Computed values

| Compound | System | Theory | Result |
|---|---|---|---|
| uncharged aqueous species [Mn(CH2N5)2(H2O)4] | octahedral, sextet, ligand bound by 2 ring N; ligand, in any protonation state: 5-aminotetrazolate | ωB97M-V/SMD//B3LYP-D4 with no outer waters | net atomic charge of manganese from intrinsic atomic orbitals 1.43 e; mean intrinsic atomic orbital charge per 5-aminotetrazolate ligand -0.78 e; average IAO charge per water ligand 0.03 e; q_IAO(most positive H) 0.432 e; spin population at the Mn center 4.79 |
| aqueous [Mn(C3H2O4)(OH)(H2O)3]⁻ | trigonal bipyramidal, sextet, ligand bound by 1 carboxyl O; ligand, in any protonation state: malonate | ωB97M-V/SMD//B3LYP-D4 with no outer waters | net atomic charge of manganese from intrinsic atomic orbitals 1.43 e; net IAO partial charge on the bound malonate -1.67 e; intrinsic atomic orbital (IAO) charge of the hydroxo ligand -0.79 e; average IAO charge per water ligand 0.01 e; q_IAO(most positive H) 0.428 e; spin population at the Mn center 4.78 |